DFT results

Calculations on Rh2SrF11 (I4/mcm) with r2SCAN yield a conduction-band effective mass of 36.00 m_0. With r2SCAN, we obtain for PbRb2F4 (Pbam) a conduction-band effective mass of 1.10 m_0. With r2SCAN, we obtain for Na2CuV2O4F6·2H2O (P2_1/c) a conduction-band effective mass of 47.00 m_0. With r²SCAN+U, we obtain for NiRbCl3 (P6_3/mmc) a conduction-band effective mass of 11.00 m_0.